Simulation summary

chalcopyrite AgAlSe<sub>2</sub> by MACE-MPA-0 (machine-learned potential) => ΔH<sub>f</sub> -0.63 eV atom⁻¹
monoclinic Pb<sub>5</sub>SSe<sub>2</sub>Te<sub>2</sub> (No. 8), antimony-for-tellurium substitution (Sb<sub>Te</sub>) (site 1 of 2), 1/6 substitution by PBEsol => cell parameter a 7.603 Å, b-axis lattice constant 4.364 Å, c-axis length 17.95 Å, average distance from the dopant site to its 6 nearest neighbors 3.104 Å, per-atom volume change ΔV/V<sub>0</sub> -0.767 %